DFT results

| Compound | Space group | Case | Method | Remark | Conduction-band effective mass [m0] |
|---|---|---|---|---|---|
| wolframite-type GaO4Ta | P2/c | - | r²SCAN+rVV10 | - | 0.92 |
| Li2BaSrSb2 | P-3m1 | - | TASK | - | 0.43 |
| triclinic As8Ba7Ge4Sr | P1 | - | DFT (r2SCAN) | - | 0.53 |
| monoclinic GeMg2O6Sn | C2/m | - | DFT (PBEsol) | - | 0.26 |
| KIrTe2 | C2/m | - | DFT (r2SCAN) | doubtful | 0.27 |
| BaHfAsPO8 | Cm | - | DFT (r2SCAN) | doubtful | 1.60 |
| monoclinic ordered WS1.5Te0.5 | C2/m | ultrathin sheet, thickness of 3 layers | BEEF-vdW | - | 0.56 |
| Sn2O3 | R-3 | sheet, 1 layer | DFT (r2SCAN) | - | 0.72 |